Simulation summary

* CoPd2 (I4/mmm), (001) surface, 5.5 Å film: DFT (r2SCAN) density of states within about 0.2 eV of the Fermi energy 0.544 states/eV per atom, spin polarization near the Fermi level -37.58 %, maximum local spin moment 2.269 μ_B
* SrSc2In3(101) (P4/mmm), 6.9 Å film: DFT (PBEsol) density of states within about 0.2 eV of the Fermi energy 0.853 states/eV per atom
* HfV3In2C2 (P3m1), (11-20) surface, 4.6 Å film: HISS density of states within about 0.2 eV of the Fermi energy 0.150 states/eV per atom
* YAu2Ga2 (P4/nmm): HISS density of states within about 0.2 eV of the Fermi energy 0.367 states/eV per atom
* HfNi2As2(11-20) (P-3m1), 3.9 Å film: MS1 density of states within about 0.2 eV of the Fermi energy 0.543 states/eV per atom
* Mg3ZnAl3Ge2 (P-62m): DFT (r2SCAN) density of states within about 0.2 eV of the Fermi energy 0.220 states/eV per atom
* Sc5TiIn6 (Immm), (001) surface, 6.6 Å film: DFT (r2SCAN) density of states within about 0.2 eV of the Fermi energy 0.860 states/eV per atom, spin polarization near the Fermi level 4.44 %, maximum local spin moment 1.522 μ_B
* Ti2NiZn5 (I4/mmm): DFT (LDA) density of states within about 0.2 eV of the Fermi energy 0.669 states/eV per atom